[r²SCAN+rVV10] Y5Si3Te12 in P2/m: calculated band gap = 1.0 eV